Simulation summary

Compound, Space group, Case, Theory, Remark, Result
amorphous InZnO_x (In/Zn = 1/3), -, "H atom (of a hydroxyl; nearest O at 1.073 and 1.34 Å; its O has Zn at 1.91 Å (which has 4 O), In at 2.16 Å (5 O), In at 2.17 Å (6 O)) at interstitial H (charge +1; as a hydroxyl; nearest metals Zn at 2.4 Å, Zn at 2.5 Å, In at 2.6 Å, In at 2.7 Å and In at 2.7 Å)", HSE06 on r2SCAN geometries, "such values missed their lab check, which had only other elements; a learned potential made the glass", electric quadrupole coupling constant C_Q of the ²H nucleus 0.076 MHz; quadrupolar asymmetry parameter ηQ 0.13
α-In2Se3-type monolayer of Ga2Se2Te (Se-Ga-Se-Ga-Te from the bottom), -, "the polar form is the one with its fourfold metal below, in a form with one fourfold metal, as in the polar form, but sheared, on its own relaxed lattice", r²SCAN, "not checked against measurements; the gap closes away from the polar form, so it's sensitive to the k-mesh", total-energy difference E − E(polar) -1.04 meV per 5-atom cell
TS4 for the aqueous cleavage of the Si-O bond in the SiF3-OSi(OH)3 cluster model of SiO2 by HF2⁻, -, "6 further explicit waters, etchant at 1 mol/L, associative path; at this point: Si-O breaks", B3LYP-D4/C-PCM, -, Si–O distance to the leaving group 3.101 Å; magnitude of the imaginary wavenumber 41 cm-1
gaseous YH(vinyl)2, -, name: hydridodivinylyttrium, binary-encounter-Bethe (BEB) theory on G0W0 levels//ωB97X-D3(BJ), not checked against measurements, electron-impact TICS at 10 eV 0.398 Å²; electron-impact TICS at 12 eV 1.88 Å²; electron-impact TICS at 15 eV 4.19 Å²; electron-impact TICS at 20 eV 7.80 Å²; electron-impact TICS at 30 eV 12.4 Å²; electron-impact TICS at 50 eV 15.9 Å²
amorphous Al2O3 capped with amorphous ZrO2, -, Zr atom (bonded to 6 O at 1.94 to 2.49 Å; 2.6 Å from the defect's centre; 0.5 Å into the amorphous ZrO2 from the interface) at an O vacancy (charge +2; 2.0 Å into the amorphous Al2O3 from the interface) in a stack, HSE06 ΔSCF, atoms' shifts narrowly missed their lab check; one small model of the interface; includes a wider rearrangement of the stack, ΔBE(Zr 3d) vs. the interior mean of defect-free amorphous ZrO2 0.42 eV
surface reaction H2O2(ads) → OOH(ads) + H(ads) on Ir(111) precovered with 1.9 ethylcyclopentadienyl groups per nm², -, simulation cell of 1.61 nm² in the surface plane, harmonic transition-state theory on r2SCAN+rVV10//rev-vdW-DF2, the same calculation in rev-vdW-DF2 missed its lab check on clean surfaces' barriers; any barrier to entering the layer is left out, "log10 γ (reaction probability per gas-phase collision with the surface, no blocking by the layer, 300 °C) 0.0"
Cu (copper), Fm-3m, "Ge_Cu-O_i pair, pair at 1.82 Å in a cell of 108 lattice sites, no bridging host atoms, 3 Cu in the first shell of O", RPBE on rescaled r2SCAN geometries, not checked against measurements, binding energy Eb (positive values indicate an attractive interaction) -0.083 eV
heavily C-doped GaAlAs2 (P-4m2) with 3.12% substitution on the As sublattice (6.8×10²⁰ cm⁻³), -, "ordered alloy, neutral dopants in a periodic supercell, undoped r2SCAN lattice parameters, without SOC", HSE06 on r2SCAN geometries, not checked against measurements, "conduction band energy at the Γ point with respect to the CBM in the pristine host 0.051 eV; doping-induced shift of the Γ valley relative to the conduction band edge -0.069 eV; energy of the electron valley a fraction 0.94 from Γ toward M, referenced to the CBM, undoped host 0.254 eV; doping-induced change in the energy of the conduction valley at 0.94 of the way along Γ→M relative to the CBM 0.029 eV"
sinoite (disilicon dinitride oxide), -, "complex of Al substituting for Si and an interstitial H atom, most favourable atomic arrangement for each defect charge", r²SCAN, the pair may not be bound; not checked against measurements, "relaxation volume ΔV_rel of the -2 charge state, Fermi energy at the valence band edge 13.8 Å3; relaxation volume in charge state -2 with the Fermi level at the conduction band minimum -7.4 Å3; dΔE_f/dε for (001) in-plane biaxial strain (positive in tension), q = -2, εF = 0 at the VBM -169 meV/%; dE_f/dε (uniaxial stress ∥ [100], tensile ε > 0, q = -2, EF = E_VBM) -105 meV/%"
hydrogen adatom on (CH3)3CN-precovered molybdenum (321) (3.0 × 10¹⁴ (CH3)3CN per cm²), -, simulation cell of 1.67 nm² in the surface plane, rev-vdW-DF2, the layer has a lower arrangement that the search missed; the search may have missed a lower arrangement of the layer, adsorbate net charge from Bader charge analysis -0.44 e; adsorption-induced work function shift Δφ 0.04 eV; highest-frequency harmonic mode of the adsorbate 1357 cm-1
gas-phase dissociation Mn(EtCp)(OH)⁻ → Mn(OH) + EtCp⁻, -, -, ωB97M-V//ωB97X-D3(BJ), not checked against measurements; spin-contaminated, dissociation energy D_0 2.01 eV
Pb2ZrTiO6 (lead zirconate titanate 50/50), R3m, interstitial Fe atom, HSE06, a lower state may be missing; this method missed its lab check on levels, emission FWHM at 300 K for electron capture in charge state +3 0.78 eV
neutral aqueous hydrolysis of Si(OSiH3)(OH)2–OH (a cluster mimicking SiO2) at the Si–O bond, -, "neat H₂O, associative path, 3 added explicit H₂O", r2SCAN-D4/SMD//B3LYP-D4, this method missed its lab check, "Gibbs free energy of the reactant complex relative to the separated reactants at 25 °C 5.0 kJ mol⁻¹; relative Gibbs energy of TS1 (Si-O formation, 25 °C, separated reactants taken as zero) 52.3 kJ mol⁻¹; relative Gibbs energy of intermediate 1 (adduct, 25 °C, separated reactants = 0) 49.9 kJ mol⁻¹; ΔG(IM2) relative to isolated reactants (adduct, T = 25 °C) 71.0 kJ mol⁻¹; Gibbs free energy change for forming the third intermediate (adduct) from the isolated reactants at 25 °C 46.7 kJ mol⁻¹; Gibbs free energy change at 25 °C on going from the separated reactants to transition state 4 (breaking of the Si-O bond) 53.3 kJ mol⁻¹"
corundum (aluminium oxide), -, "Re substituting for Al, charge +1, spin 3/2, about C3 symmetry, nucleus: O with 3 Al at 1.88 to 2.07 Å and 1 Re at 2.02 Å, 2.02 Å from the atom with the most spin, mean of 3 alike", r2SCAN on HSE06 geometries, in a test radical the isotropic part was over 25% off the all-electron value, ¹⁷O isotropic hyperfine coupling constant -4.60 MHz; A_dip(¹⁷O) (A∥ = A_iso + 2A_dip) 2.00 MHz
bond cleavage in adsorbed MoCl4 yielding MoCl3* + Cl* on the Mo/Si termination of tetragonal MoSi2(110), -, -, harmonic transition-state theory on optB88-vdW//rev-vdW-DF2, the same calculation in rev-vdW-DF2 missed its lab check on barriers, "200 °C forward rate constant, log10(k/s⁻¹) 6.6; 300 °C forward rate constant, log10(k/s⁻¹) 7.8; 400 °C forward rate constant, log10(k/s⁻¹) 8.6; log₁₀(k_−1/s⁻¹), reverse step, per site with θ = 1 for each reacting adsorbate, T = 300 °C 9.6; log10 of the reactive sticking coefficient at 300 °C 0.0"
argutite (germanium oxide), -, "vanadium substituting for Ge, charge 0, spin 1/2, about D2h symmetry, nucleus: Ge with 6 O at 1.87 to 1.91 Å, 3.44 Å from the atom with the most spin, mean of 4 alike", PBEsol on HSE06 geometries, the isotropic part lacks core polarization, isotropic ⁷³Ge hyperfine constant -0.64 MHz; b(⁷³Ge) (hyperfine tensor with A∥ = a + 2b) -0.06 MHz